Calculated properties

Task: estimate the r2SCAN with HSE06's shift result for glassy (In2O3)0.587(GeO2)0.159(SiO2)0.143(ZrO2)0.111 (remark: a learned potential made the glass).
Answer: refractive index at 633 nm 2.028

Task: estimate the r2SCAN with HSE06's shift result for glassy (ZnO)0.765(In2O3)0.148(Ga2O3)0.086 (remark: a learned potential made the glass).
Answer: refractive index at 633 nm 2.099